Relaxed structures from a DFT study of F on Sb's site in GaAlSb2 (P-4m2)

They can include metastable forms and reference structures, such as a clean host or a free molecule. Learned potentials proposed many of the starting structures, and made any amorphous part.

A periodic cell (Al24FGa24Sb47, charge +1, atomic moments summing to 0.4 μB), relaxed in r2SCAN+rVV10 with forces of up to 0.16 eV/Å left:
96
Lattice="8.6766 0 -12.2576 4.3383 13.0149 -6.1288 8.6766 4.3383 12.2576" pbc="T T T"
Sb 10.855 8.664 -13.767
Sb 10.892 12.995 -13.758
Sb 15.116 12.986 -13.751
Ga 8.668 0.075 -12.221
Ga 13.008 8.685 -12.224
Ga 13.003 12.988 -12.165
Sb 8.693 6.53 -10.693
Sb 13.054 6.516 -10.708
Sb 12.999 10.831 -10.66
Sb 8.686 10.861 -10.736
Sb 17.343 15.186 -10.716
F 8.664 2.224 -9.539
Al 6.494 6.511 -9.173
Al 10.889 6.511 -9.168
Al 15.187 10.845 -9.155
Al 15.189 15.191 -9.151
Al 6.844 2.169 -9.086
Al 10.506 2.163 -9.088
Al 10.819 10.843 -9.145
Sb 6.552 4.355 -7.618
Sb 10.8 4.354 -7.619
Sb 6.508 8.681 -7.638
Sb 10.823 8.671 -7.614
Sb 15.189 8.671 -7.631
Sb 6.488 13.001 -7.646
Sb 10.812 13.02 -7.607
Sb 15.166 13.02 -7.617
Ga 4.339 4.324 -6.128
Ga 13.009 4.32 -6.126
Ga 4.332 8.687 -6.12
Ga 8.657 8.679 -6.09
Ga 13.011 8.669 -6.114
Ga 8.63 13.021 -6.099
Ga 12.992 13.022 -6.1
Ga 17.349 13.025 -6.118
Ga 8.678 4.386 -6.042
Sb 4.352 2.166 -4.6
Sb 8.675 2.186 -4.56
Sb 4.353 6.5 -4.603
Sb 12.984 6.499 -4.601
Sb 12.997 10.842 -4.591
Sb 17.361 10.846 -4.614
Sb 4.318 10.872 -4.603
Sb 8.662 10.854 -4.572
Sb 12.909 15.186 -4.569
Sb 17.324 15.187 -4.58
Sb 8.661 6.542 -4.525
Al 15.178 6.453 -3.099
Al 6.476 10.824 -3.054
Al 15.188 10.86 -3.087
Al 15.127 15.176 -3.064
Al 19.51 15.168 -3.058
Al 6.503 2.165 -3.027
Al 6.481 6.502 -3.006
Al 10.848 6.503 -3.014
Al 10.838 10.828 -3.035
Sb 2.229 4.302 -1.56
Sb 15.122 8.648 -1.566
Sb 6.493 4.327 -1.469
Sb 10.855 4.342 -1.466
Sb 15.189 4.322 -1.516
Sb 6.497 8.68 -1.482
Sb 10.862 8.67 -1.473
Sb 10.808 13.014 -1.518
Sb 15.169 13.008 -1.521
Ga 17.351 9.02 -0.284
Ga 8.674 4.337 0.039
Ga 13.047 4.346 0.032
Ga 8.678 8.671 0.031
Ga 8.647 13.026 0.002
Ga 12.992 13.018 -0.009
Ga 17.35 13.04 -0.02
Ga 4.329 4.326 0.064
Ga 13.025 8.671 0.063
Sb 8.658 10.861 1.533
Sb 13.012 10.868 1.537
Sb 13.019 15.186 1.512
Sb 4.058 2.165 1.578
Sb 8.773 6.512 1.559
Sb 13.288 6.507 1.577
Al 6.339 2.159 3.064
Al 6.57 6.505 3.079
Al 11.008 6.503 3.059
Al 10.837 10.855 3.07
Al 10.857 15.171 3.056
Al 15.18 15.175 3.057
Sb 6.489 4.328 4.601
Sb 10.855 4.338 4.595
Sb 10.864 8.674 4.595
Sb 10.842 13.022 4.618
Ga 8.674 4.33 6.108
Ga 13.018 4.35 6.112
Ga 8.693 8.67 6.12
Sb 8.673 6.503 7.634
Al 10.839 6.451 9.162
Al 10.848 10.857 9.176

A periodic cell (Al12FGa12Sb23, charge +2), relaxed in HSE06:
48
Lattice="-4.3383 -8.6766 -6.1288 4.3383 -8.6766 6.1288 -8.6766 4.3383 6.1288" pbc="T T T"
F -4.35 -6.483 -3.469
Al -2.512 -6.504 -2.956
Al -6.168 -6.493 -2.942
Sb -2.234 -13.015 -1.607
Sb -6.456 -8.688 -1.51
Sb -2.23 -8.717 -1.532
Sb -6.469 -4.31 -1.478
Sb -2.224 -4.289 -1.539
Ga -8.689 -4.333 0.016
Ga -4.318 -13.023 0.051
Ga -4.336 -8.711 0.072
Ga -4.332 -4.286 0.068
Sb 0.029 -10.797 1.543
Sb -8.69 -6.521 1.479
Sb -4.308 -6.499 1.522
Sb -0.019 -6.51 1.505
Sb -0.078 -2.219 1.542
Sb -4.297 -10.869 1.573
Sb -8.965 -2.176 1.551
Sb -4.443 -2.151 1.596
Al -6.533 -10.855 2.996
Al -10.858 -6.487 2.993
Al -6.51 -6.485 3
Al -6.699 -2.176 3.045
Al -2.136 -10.841 3.109
Al -2.164 -6.513 3.087
Al -2.247 -2.17 3.098
Sb -6.44 -13.033 4.505
Sb -6.419 -8.685 4.521
Sb 2.084 -8.674 4.515
Sb -6.523 0.004 4.538
Sb -2.143 -8.676 4.635
Sb -6.517 -4.346 4.556
Sb -2.122 -4.345 4.606
Ga -8.684 3.861 5.734
Ga -8.66 -8.218 5.751
Ga -8.682 -4.3 6.061
Ga -4.329 -4.346 6.065
Ga -8.686 -0.033 6.068
Ga -4.357 0.015 6.061
Ga -4.324 -8.697 6.158
Ga 0.008 -8.688 6.187
Sb -4.218 -6.496 7.607
Sb -4.323 -2.168 7.565
Sb 0.311 -6.516 7.676
Al -6.406 -6.52 9.114
Al -1.991 -6.541 9.104
Al -6.473 -2.164 9.098

A periodic cell (Al12FGa12Sb23, charge +1, net moment 1 μB), relaxed in HSE06 with forces of up to 0.16 eV/Å left:
48
Lattice="-4.3383 -8.6766 -6.1288 4.3383 -8.6766 6.1288 -8.6766 4.3383 6.1288" pbc="T T T"
F -4.353 -6.482 -3.382
Al -2.504 -6.512 -2.96
Al -6.175 -6.501 -2.941
Sb -2.255 -13.039 -1.633
Sb -6.462 -8.698 -1.516
Sb -2.229 -8.722 -1.537
Sb -6.48 -4.315 -1.476
Sb -2.218 -4.309 -1.533
Ga -4.321 -13.033 0.035
Ga -8.718 -4.338 -0.008
Ga -4.338 -8.71 0.055
Ga -4.333 -4.286 0.062
Sb -4.302 -10.868 1.549
Sb 0.016 -10.858 1.537
Sb -8.696 -6.516 1.486
Sb -4.316 -6.501 1.52
Sb -0.015 -6.533 1.492
Sb -8.935 -2.183 1.543
Sb -0.05 -2.151 1.469
Sb -4.401 -2.144 1.575
Al -6.512 -10.891 3.01
Al -10.884 -6.497 2.988
Al -6.515 -6.494 3.01
Al -6.657 -2.169 3.045
Al -2.15 -10.85 3.102
Al -2.162 -6.521 3.08
Al -2.187 -2.173 3.069
Sb -6.486 -13.047 4.534
Sb -6.424 -8.701 4.509
Sb 2.169 -8.704 4.535
Sb -2.141 -8.684 4.634
Sb -6.52 -4.348 4.561
Sb -2.142 -4.345 4.6
Sb -6.529 0.004 4.556
Ga -8.683 -8.333 5.769
Ga -4.332 -8.698 6.15
Ga 0.056 -8.688 6.139
Ga -8.688 -4.341 6.073
Ga -4.334 -4.348 6.089
Ga -8.692 -0.017 6.092
Ga -4.355 0.008 6.076
Sb -4.248 -6.511 7.623
Sb -4.331 -2.168 7.589
Sb 0.284 -6.528 7.667
Al -6.435 -6.525 9.14
Al -2.017 -6.527 9.132
Al -6.499 -2.214 9.118
Ga -4.328 -4.349 12.155

A periodic cell (Al12FGa12Sb23), relaxed in HSE06:
48
Lattice="-4.3383 -8.6766 -6.1288 4.3383 -8.6766 6.1288 -8.6766 4.3383 6.1288" pbc="T T T"
F -4.359 -6.481 -3.216
Al -2.225 -10.843 -3.136
Al -6.214 -6.49 -2.916
Al -2.5 -6.495 -2.947
Sb -2.124 -13.045 -1.616
Sb -6.486 -8.704 -1.502
Sb -2.204 -8.729 -1.54
Sb -6.503 -4.288 -1.478
Sb -2.216 -4.266 -1.528
Ga -4.252 -13.044 -0.047
Ga -4.327 -8.712 0.04
Ga -8.752 -4.319 -0.03
Ga -4.349 -4.277 0.06
Sb 0.058 -11.115 1.414
Sb -0.028 -6.514 1.429
Sb -0.032 -1.898 1.415
Sb -4.247 -10.893 1.505
Sb -8.715 -6.502 1.477
Sb -4.343 -6.507 1.521
Sb -8.954 -2.16 1.533
Sb -4.413 -2.122 1.577
Al -6.443 -10.86 2.975
Al -2.055 -10.862 3.029
Al -6.548 -6.516 3.022
Al -2.154 -6.516 3.043
Al -6.684 -2.165 3.038
Al -2.156 -2.149 3.03
Sb -6.538 -13 4.529
Sb -6.522 -8.715 4.523
Sb 2.185 -8.665 4.528
Sb -6.539 0.021 4.546
Sb -2.126 -8.694 4.583
Sb -6.518 -4.352 4.553
Sb -2.112 -4.336 4.561
Ga -8.683 -12.471 6.069
Ga -8.657 -9.242 6.076
Ga -4.356 -8.712 6.059
Ga 0.054 -8.665 6.114
Ga -8.678 -4.445 6.091
Ga -4.31 -4.338 6.06
Ga -4.375 -0.004 6.095
Ga -8.694 0.115 6.098
Sb -4.248 -6.529 7.579
Sb -4.325 -2.182 7.604
Sb 0.265 -6.501 7.673
Al -6.454 -6.51 9.099
Al -2.046 -6.502 9.122
Al -6.55 -2.18 9.098

A periodic cell (Al12FGa12Sb23, charge -1, net moment 1 μB), relaxed in HSE06 with forces of up to 0.10 eV/Å left:
48
Lattice="-4.3383 -8.6766 -6.1288 4.3383 -8.6766 6.1288 -8.6766 4.3383 6.1288" pbc="T T T"
Al -2.235 -10.889 -3.124
F -4.395 -6.479 -3.135
Al -2.516 -6.502 -3.021
Al -6.246 -6.501 -2.941
Sb -2.054 -13.033 -1.559
Sb -2.207 -8.722 -1.573
Sb -2.205 -4.284 -1.573
Sb -6.494 -8.721 -1.525
Sb -6.511 -4.288 -1.508
Ga -4.236 -13.032 -0.065
Ga -8.766 -4.325 -0.068
Ga -4.328 -8.717 0.017
Ga -4.338 -4.28 0.015
Ga -0.023 -4.283 -0.031
Ga 0.061 -13.531 0.149
Ga 0.037 -16.83 0.173
Sb 0.048 -10.989 1.427
Sb -0.032 -2.03 1.423
Sb -4.274 -10.887 1.513
Sb -8.717 -6.497 1.473
Sb -4.338 -6.499 1.491
Sb 0 -6.516 1.465
Sb -8.942 -2.163 1.501
Sb -4.406 -2.128 1.547
Al -6.463 -10.857 3.013
Al -2.07 -10.834 3.024
Al -6.534 -6.521 3.009
Al -2.159 -6.518 3.035
Al -6.67 -2.165 3.015
Al -2.157 -2.188 3.022
Sb -6.585 -13.016 4.543
Sb -6.557 -8.689 4.534
Sb -6.525 -4.345 4.542
Sb -6.54 0.017 4.535
Sb -2.14 -8.682 4.592
Sb 2.274 -8.662 4.587
Sb -2.129 -4.351 4.576
Ga -4.383 -8.687 6.047
Ga 0.082 -8.666 6.077
Ga -8.689 -4.397 6.094
Ga -4.328 -4.341 6.077
Ga -4.375 -0.006 6.09
Sb -4.271 -6.525 7.601
Sb 0.25 -6.505 7.644
Sb -4.332 -2.178 7.614
Al -6.48 -6.458 9.127
Al -2.044 -6.485 9.123
Al -6.525 -2.175 9.16

A periodic cell (Al12FGa12Sb23, charge -2), relaxed in HSE06 with forces of up to 0.15 eV/Å left:
48
Lattice="-4.3383 -8.6766 -6.1288 4.3383 -8.6766 6.1288 -8.6766 4.3383 6.1288" pbc="T T T"
Al -3.132 -6.51 -4.121
F -4.864 -6.532 -3.347
Al -2.192 -10.948 -2.95
Al -6.564 -6.519 -2.804
Sb -2.283 -8.543 -1.805
Sb -2.287 -4.51 -1.824
Sb -1.885 -13.088 -1.352
Sb -6.555 -8.768 -1.43
Sb -6.51 -4.274 -1.443
Ga -0.144 -8.671 -0.128
Ga -0.167 -4.38 -0.13
Ga -4.24 -4.305 -0.05
Ga -4.195 -13.027 -0.027
Ga -4.257 -8.709 -0.047
Ga -8.711 -4.3 0.003
Ga -12.624 -4.134 0.399
Sb -4.273 -10.86 1.522
Sb 0.088 -10.793 1.509
Sb -8.733 -6.51 1.524
Sb -4.3 -6.498 1.471
Sb 0.046 -6.524 1.484
Sb 0.015 -2.251 1.518
Sb -8.974 -2.155 1.528
Sb -4.396 -2.178 1.547
Al -6.459 -10.855 3.048
Al -2.079 -10.842 3.049
Al -6.493 -6.492 2.988
Al -2.124 -6.512 3.029
Al -6.678 -2.18 3.005
Al -2.169 -2.193 3.051
Al 2.219 -10.783 3.164
Al 2.194 -6.541 3.165
Sb -6.478 -13.05 4.538
Sb -6.432 -8.646 4.522
Sb -2.057 -8.669 4.592
Sb -2.109 -4.359 4.606
Sb -6.542 -4.34 4.561
Sb -6.578 -0.02 4.562
Sb 2.454 -8.654 4.793
Ga -4.271 -8.724 6.072
Ga 0.152 -8.702 6.113
Ga -4.329 -4.363 6.107
Ga -4.433 -0.039 6.165
Ga -8.242 -8.902 6.508
Sb -4.322 -6.545 7.632
Sb 0.122 -6.525 7.655
Sb -4.347 -2.211 7.678
Al -2.112 -6.531 9.14

A periodic cell (Al12FGa12Sb23, charge -4), relaxed in HSE06 with forces of up to 0.29 eV/Å left:
48
Lattice="-4.3383 -8.6766 -6.1288 4.3383 -8.6766 6.1288 -8.6766 4.3383 6.1288" pbc="T T T"
Al -3.308 -6.491 -4.124
F -5.133 -6.508 -3.5
Al -2.178 -10.855 -2.921
Al -6.722 -6.511 -2.754
Sb -2.18 -8.394 -1.869
Sb -2.201 -4.668 -1.897
Sb -1.941 -13.072 -1.428
Sb -6.544 -8.769 -1.4
Sb -6.519 -4.266 -1.395
Ga -4.167 -8.681 -0.108
Ga -0.176 -8.717 -0.081
Ga -4.15 -4.327 -0.12
Ga -0.218 -4.319 -0.078
Ga -4.202 -13.022 -0.032
Ga -8.697 -4.248 0.104
Ga -12.756 -4.002 0.337
Sb 0.094 -10.897 1.474
Sb -4.252 -10.836 1.5
Sb -4.259 -6.493 1.465
Sb 0.067 -6.52 1.462
Sb -4.276 -2.212 1.524
Sb 0.097 -2.153 1.508
Sb -8.69 -6.506 1.572
Sb -8.915 -2.141 1.682
Al -2.051 -10.87 3.04
Al -6.432 -6.496 3.023
Al -2.08 -6.525 3.032
Al -6.56 -2.18 2.974
Al -2.07 -2.168 3.035
Al -6.421 -10.844 3.066
Al 2.156 -6.552 3.143
Al 2.17 -10.892 3.161
Sb -6.454 -13.031 4.586
Sb -2.063 -8.692 4.601
Sb -6.418 -8.648 4.566
Sb -6.535 -4.328 4.583
Sb -2.104 -4.35 4.597
Sb -6.57 -0.035 4.594
Sb 2.406 -8.699 4.698
Ga -4.253 -8.769 6.143
Ga 0.16 -8.727 6.102
Ga -4.326 -4.363 6.113
Ga -4.423 -0.031 6.194
Ga -8.393 -9.037 6.424
Sb 0.044 -6.535 7.647
Sb -4.334 -6.543 7.654
Sb -4.331 -2.215 7.707
Al -2.14 -6.524 9.19

A periodic cell (Al12FGa12Sb23, charge -3, net moment 1 μB), relaxed in HSE06 with forces of up to 0.14 eV/Å left:
48
Lattice="-4.3383 -8.6766 -6.1288 4.3383 -8.6766 6.1288 -8.6766 4.3383 6.1288" pbc="T T T"
Al -3.223 -6.503 -4.135
F -4.998 -6.521 -3.41
Al -2.178 -10.91 -2.941
Al -6.636 -6.512 -2.773
Sb -2.238 -4.575 -1.852
Sb -2.232 -8.485 -1.83
Sb -1.912 -13.083 -1.39
Sb -6.544 -8.769 -1.411
Sb -6.509 -4.265 -1.414
Ga -4.209 -8.699 -0.068
Ga -0.148 -8.692 -0.109
Ga -0.176 -4.358 -0.107
Ga -4.189 -4.311 -0.078
Ga -4.194 -13.024 -0.023
Ga -8.695 -4.265 0.063
Ga -12.694 -4.077 0.367
Sb -4.259 -10.85 1.52
Sb 0.094 -10.838 1.491
Sb -8.701 -6.506 1.549
Sb -4.273 -6.495 1.471
Sb 0.058 -6.525 1.474
Sb -4.322 -2.191 1.542
Sb 0.061 -2.212 1.509
Sb -8.935 -2.145 1.622
Al -2.06 -10.851 3.049
Al -6.455 -6.499 3.01
Al -2.098 -6.518 3.035
Al -6.605 -2.18 2.986
Al -2.108 -2.18 3.047
Al -6.436 -10.849 3.066
Al 2.201 -10.83 3.158
Al 2.178 -6.547 3.153
Sb -6.459 -13.04 4.571
Sb -2.054 -8.678 4.603
Sb -6.418 -8.648 4.554
Sb -2.1 -4.354 4.605
Sb -6.53 -4.334 4.571
Sb -6.563 -0.028 4.577
Sb 2.432 -8.674 4.745
Ga -4.254 -8.752 6.117
Ga 0.162 -8.712 6.112
Ga -4.321 -4.363 6.113
Ga -4.421 -0.036 6.184
Ga -8.327 -8.963 6.467
Sb -4.319 -6.543 7.645
Sb 0.09 -6.529 7.658
Sb -4.333 -2.214 7.697
Al -2.12 -6.524 9.17

A periodic cell (Al12FGa12Sb23, charge +2), relaxed in DD-RSH-CAM with forces of up to 0.33 eV/Å left:
48
Lattice="-4.3383 -8.6766 -6.1288 4.3383 -8.6766 6.1288 -8.6766 4.3383 6.1288" pbc="T T T"
F -4.351 -6.484 -3.472
Al -2.522 -6.502 -2.967
Al -6.159 -6.493 -2.944
Sb -2.232 -13.015 -1.616
Sb -6.45 -8.688 -1.52
Sb -2.237 -8.707 -1.541
Sb -6.467 -4.309 -1.486
Sb -2.228 -4.295 -1.549
Ga -4.317 -13.021 0.045
Ga -8.686 -4.334 0.017
Ga -4.336 -8.715 0.073
Ga -4.331 -4.285 0.07
Sb 0.026 -10.808 1.547
Sb -8.691 -6.521 1.487
Sb -4.306 -6.501 1.526
Sb -0.015 -6.513 1.509
Sb -0.074 -2.21 1.544
Sb -4.298 -10.872 1.579
Sb -8.968 -2.175 1.552
Sb -4.441 -2.149 1.599
Al -6.533 -10.854 2.999
Al -10.861 -6.483 2.995
Al -6.508 -6.486 3
Al -6.7 -2.175 3.044
Al -2.138 -10.839 3.109
Al -2.162 -6.515 3.086
Al -2.245 -2.17 3.095
Sb -6.436 -13.031 4.503
Sb -6.426 -8.685 4.519
Sb 2.091 -8.673 4.51
Sb -6.524 0.004 4.536
Sb -2.144 -8.676 4.633
Sb -6.521 -4.346 4.552
Sb -2.127 -4.346 4.6
Ga -8.681 3.877 5.746
Ga -8.665 -8.239 5.765
Ga -8.688 -4.305 6.065
Ga -4.332 -4.348 6.069
Ga -8.69 -0.033 6.069
Ga -4.353 0.016 6.06
Ga -4.327 -8.694 6.158
Ga 0.013 -8.686 6.185
Sb -4.218 -6.498 7.618
Sb -4.324 -2.166 7.572
Sb 0.319 -6.512 7.678
Al -6.411 -6.522 9.115
Al -1.985 -6.54 9.107
Al -6.473 -2.165 9.1

A periodic cell (Al12FGa12Sb23, charge +1, net moment 1 μB), relaxed in DD-RSH-CAM with forces of up to 0.16 eV/Å left:
48
Lattice="-4.3383 -8.6766 -6.1288 4.3383 -8.6766 6.1288 -8.6766 4.3383 6.1288" pbc="T T T"
F -4.351 -6.476 -3.416
Al -6.124 -6.498 -2.973
Al -2.557 -6.516 -2.994
Sb -2.244 -13.043 -1.63
Sb -2.237 -8.72 -1.558
Sb -2.224 -4.318 -1.554
Sb -6.456 -8.687 -1.532
Sb -6.469 -4.326 -1.489
Ga -4.318 -13.04 0.038
Ga -8.71 -4.336 -0.016
Ga -4.337 -8.716 0.057
Ga -4.328 -4.282 0.067
Sb 0.029 -10.877 1.54
Sb -8.7 -6.516 1.488
Sb -4.32 -6.505 1.528
Sb -0.024 -6.526 1.491
Sb -0.064 -2.127 1.469
Sb -4.292 -10.876 1.559
Sb -8.965 -2.189 1.554
Sb -4.417 -2.14 1.592
Al -6.507 -10.891 3.011
Al -10.893 -6.504 2.982
Al -6.523 -6.5 3.012
Al -6.684 -2.175 3.042
Al -2.136 -10.852 3.105
Al -2.166 -6.525 3.083
Al -2.194 -2.175 3.072
Sb -6.497 -13.04 4.54
Sb -6.432 -8.707 4.518
Sb 2.171 -8.692 4.542
Sb -6.53 0 4.544
Sb -2.139 -8.687 4.633
Sb -6.522 -4.351 4.557
Sb -2.137 -4.349 4.596
Ga -8.681 -8.406 5.817
Ga -8.668 -12.936 6.076
Ga 0.054 -8.681 6.149
Ga -8.698 -4.348 6.068
Ga -4.335 -4.348 6.085
Ga -8.696 -0.003 6.083
Ga -4.352 0.011 6.066
Ga -4.331 -8.707 6.156
Sb -4.229 -6.511 7.625
Sb -4.326 -2.166 7.592
Sb 0.31 -6.522 7.688
Al -6.415 -6.521 9.142
Al -2.003 -6.524 9.136
Al -6.503 -2.211 9.111

A periodic cell (Al12FGa12Sb23), relaxed in DD-RSH-CAM with forces of up to 0.33 eV/Å left:
48
Lattice="-4.3383 -8.6766 -6.1288 4.3383 -8.6766 6.1288 -8.6766 4.3383 6.1288" pbc="T T T"
F -4.361 -6.481 -3.21
Al -2.229 -10.844 -3.139
Al -2.508 -6.495 -2.954
Al -6.209 -6.49 -2.922
Sb -2.113 -13.041 -1.617
Sb -2.203 -8.728 -1.55
Sb -6.486 -8.703 -1.512
Sb -6.503 -4.289 -1.487
Sb -2.215 -4.267 -1.539
Ga -4.248 -13.045 -0.047
Ga -4.326 -8.713 0.039
Ga -8.754 -4.318 -0.033
Ga -4.348 -4.275 0.06
Sb 0.06 -11.127 1.412
Sb -0.028 -6.514 1.431
Sb -0.033 -1.887 1.413
Sb -4.246 -10.894 1.512
Sb -8.716 -6.501 1.481
Sb -4.344 -6.506 1.528
Sb -8.963 -2.16 1.54
Sb -4.418 -2.12 1.586
Al -6.444 -10.86 2.98
Al -2.049 -10.862 3.026
Al -6.55 -6.517 3.023
Al -2.153 -6.517 3.042
Al -6.691 -2.165 3.036
Al -2.155 -2.148 3.026
Sb -6.548 -13.002 4.528
Sb -6.531 -8.713 4.524
Sb 2.195 -8.668 4.527
Sb -6.52 -4.351 4.548
Sb -6.541 0.021 4.539
Sb -2.124 -8.695 4.577
Sb -2.109 -4.334 4.554
Ga -8.682 -12.457 6.085
Ga -8.657 -9.256 6.092
Ga -4.357 -8.715 6.058
Ga 0.058 -8.665 6.114
Ga -8.679 -4.45 6.093
Ga -4.31 -4.337 6.059
Ga -4.375 -0.005 6.094
Ga -8.695 0.119 6.099
Sb -4.245 -6.53 7.583
Sb -4.326 -2.183 7.613
Sb 0.27 -6.502 7.681
Al -6.454 -6.508 9.095
Al -2.043 -6.501 9.121
Al -6.552 -2.179 9.103

A periodic cell (Al12FGa12Sb23, charge -1, net moment 1 μB), relaxed in DD-RSH-CAM with forces of up to 0.43 eV/Å left:
48
Lattice="-4.3383 -8.6766 -6.1288 4.3383 -8.6766 6.1288 -8.6766 4.3383 6.1288" pbc="T T T"
Al -2.238 -10.891 -3.126
F -4.397 -6.479 -3.129
Al -2.525 -6.502 -3.031
Al -6.242 -6.5 -2.948
Sb -2.039 -13.03 -1.558
Sb -2.207 -8.72 -1.585
Sb -2.205 -4.286 -1.586
Sb -6.494 -8.72 -1.534
Sb -6.51 -4.289 -1.516
Ga -4.23 -13.033 -0.066
Ga -8.768 -4.323 -0.071
Ga -4.327 -8.718 0.016
Ga -4.335 -4.278 0.014
Ga -0.025 -4.28 -0.032
Ga 0.041 -16.816 0.19
Ga 0.064 -13.546 0.164
Sb 0.049 -11.001 1.425
Sb -0.034 -2.02 1.421
Sb -4.276 -10.889 1.521
Sb -8.719 -6.495 1.477
Sb -4.339 -6.498 1.497
Sb 0.003 -6.516 1.469
Sb -8.949 -2.163 1.508
Sb -4.409 -2.126 1.555
Al -6.465 -10.857 3.017
Al -2.068 -10.834 3.021
Al -6.536 -6.522 3.01
Al -2.158 -6.518 3.035
Al -6.675 -2.164 3.014
Al -2.157 -2.188 3.018
Sb -6.598 -13.017 4.544
Sb -6.569 -8.688 4.535
Sb -6.526 -4.344 4.537
Sb -6.541 0.018 4.527
Sb -2.139 -8.683 4.587
Sb 2.289 -8.663 4.589
Sb -2.127 -4.349 4.57
Ga -4.385 -8.689 6.046
Ga 0.087 -8.666 6.075
Ga -8.692 -4.401 6.095
Ga -4.327 -4.341 6.077
Ga -4.374 -0.006 6.089
Sb -4.269 -6.526 7.607
Sb -4.333 -2.178 7.622
Sb 0.254 -6.506 7.65
Al -6.48 -6.456 9.125
Al -2.042 -6.482 9.123
Al -6.524 -2.175 9.166

A periodic cell (Al12FGa12Sb23, charge -2), relaxed in DD-RSH-CAM with forces of up to 0.48 eV/Å left:
48
Lattice="-4.3383 -8.6766 -6.1288 4.3383 -8.6766 6.1288 -8.6766 4.3383 6.1288" pbc="T T T"
Al -3.136 -6.511 -4.113
F -4.863 -6.533 -3.337
Al -2.194 -10.945 -2.945
Al -6.558 -6.519 -2.804
Sb -2.282 -8.529 -1.824
Sb -2.284 -4.523 -1.845
Sb -1.875 -13.087 -1.354
Sb -6.554 -8.769 -1.434
Sb -6.506 -4.273 -1.446
Ga -4.25 -8.708 -0.051
Ga -0.151 -8.671 -0.133
Ga -0.174 -4.38 -0.134
Ga -4.229 -4.304 -0.054
Ga -4.191 -13.027 -0.029
Ga -8.713 -4.295 0.005
Ga -12.624 -4.13 0.404
Sb -4.274 -10.859 1.527
Sb 0.088 -10.794 1.513
Sb -8.738 -6.508 1.53
Sb -4.299 -6.497 1.475
Sb 0.052 -6.524 1.487
Sb 0.014 -2.252 1.522
Sb -8.983 -2.154 1.548
Sb -4.401 -2.178 1.554
Al -6.46 -10.854 3.048
Al -2.079 -10.842 3.049
Al -6.495 -6.49 2.985
Al -2.122 -6.511 3.026
Al -6.683 -2.18 3.005
Al -2.171 -2.192 3.049
Al 2.218 -10.785 3.168
Al 2.192 -6.542 3.171
Sb -6.484 -13.051 4.532
Sb -6.436 -8.644 4.517
Sb -2.056 -8.668 4.586
Sb -2.108 -4.358 4.6
Sb -6.545 -4.34 4.557
Sb -6.58 -0.018 4.556
Sb 2.465 -8.656 4.791
Ga -4.271 -8.73 6.075
Ga 0.156 -8.704 6.11
Ga -4.33 -4.365 6.107
Ga -4.434 -0.04 6.166
Ga -8.244 -8.907 6.511
Sb -4.325 -6.548 7.638
Sb 0.128 -6.526 7.659
Sb -4.349 -2.213 7.686
Al -2.11 -6.531 9.136

A periodic cell (Al12FGa12Sb23, charge -4), relaxed in DD-RSH-CAM with forces of up to 0.60 eV/Å left:
48
Lattice="-4.3383 -8.6766 -6.1288 4.3383 -8.6766 6.1288 -8.6766 4.3383 6.1288" pbc="T T T"
Al -3.308 -6.492 -4.117
F -5.128 -6.508 -3.487
Al -2.18 -10.847 -2.914
Al -6.713 -6.51 -2.753
Sb -2.173 -8.377 -1.889
Sb -2.195 -4.684 -1.916
Sb -1.933 -13.069 -1.434
Sb -6.54 -8.772 -1.403
Sb -6.516 -4.264 -1.396
Ga -4.155 -8.68 -0.114
Ga -0.183 -8.718 -0.086
Ga -4.137 -4.326 -0.126
Ga -0.226 -4.316 -0.083
Ga -4.198 -13.021 -0.033
Ga -8.699 -4.242 0.109
Ga -12.759 -3.995 0.338
Sb 0.093 -10.899 1.474
Sb -4.253 -10.833 1.505
Sb -4.258 -6.492 1.467
Sb 0.069 -6.519 1.462
Sb -4.279 -2.214 1.532
Sb 0.098 -2.153 1.509
Sb -8.694 -6.504 1.579
Sb -8.932 -2.14 1.707
Al -2.052 -10.87 3.039
Al -6.433 -6.493 3.021
Al -2.08 -6.525 3.029
Al -6.566 -2.179 2.97
Al -2.069 -2.167 3.032
Al -6.423 -10.843 3.068
Al 2.154 -6.553 3.147
Al 2.167 -10.899 3.164
Sb -6.46 -13.033 4.583
Sb -2.063 -8.692 4.597
Sb -6.422 -8.645 4.564
Sb -6.541 -4.326 4.58
Sb -2.103 -4.349 4.59
Sb -6.576 -0.036 4.589
Sb 2.416 -8.704 4.692
Ga -4.255 -8.777 6.148
Ga 0.165 -8.729 6.101
Ga -4.327 -4.364 6.112
Ga -4.426 -0.032 6.195
Ga -8.395 -9.046 6.423
Sb -4.339 -6.545 7.661
Sb 0.051 -6.536 7.653
Sb -4.333 -2.216 7.716
Al -2.14 -6.526 9.188

A periodic cell (Al12FGa12Sb23, charge -3, net moment 1 μB), relaxed in DD-RSH-CAM with forces of up to 0.43 eV/Å left:
48
Lattice="-4.3383 -8.6766 -6.1288 4.3383 -8.6766 6.1288 -8.6766 4.3383 6.1288" pbc="T T T"
Al -3.224 -6.504 -4.127
F -4.994 -6.521 -3.397
Al -2.181 -10.905 -2.936
Al -6.628 -6.512 -2.772
Sb -2.235 -4.59 -1.874
Sb -2.229 -8.469 -1.85
Sb -1.904 -13.08 -1.394
Sb -6.541 -8.771 -1.414
Sb -6.506 -4.263 -1.416
Ga -4.2 -8.698 -0.073
Ga -0.155 -8.693 -0.114
Ga -0.184 -4.358 -0.113
Ga -4.178 -4.31 -0.083
Ga -4.19 -13.024 -0.025
Ga -8.697 -4.258 0.068
Ga -12.696 -4.072 0.37
Sb -4.26 -10.848 1.525
Sb 0.093 -10.84 1.492
Sb -4.273 -6.493 1.474
Sb 0.062 -6.524 1.476
Sb -4.325 -2.193 1.549
Sb 0.061 -2.213 1.511
Sb -8.706 -6.504 1.555
Sb -8.949 -2.145 1.645
Al -2.06 -10.851 3.048
Al -6.457 -6.497 3.008
Al -2.097 -6.518 3.033
Al -6.61 -2.179 2.984
Al -2.108 -2.18 3.045
Al -6.437 -10.849 3.067
Al 2.198 -10.835 3.161
Al 2.176 -6.548 3.157
Sb -6.464 -13.042 4.567
Sb -2.054 -8.677 4.598
Sb -6.422 -8.646 4.551
Sb -2.098 -4.353 4.599
Sb -6.533 -4.332 4.567
Sb -6.567 -0.028 4.571
Sb 2.442 -8.678 4.74
Ga -4.255 -8.759 6.122
Ga 0.167 -8.714 6.111
Ga -4.322 -4.364 6.112
Ga -4.424 -0.036 6.185
Ga -8.329 -8.97 6.469
Sb -4.323 -6.546 7.651
Sb 0.097 -6.53 7.663
Sb -4.335 -2.215 7.705
Al -2.119 -6.524 9.167
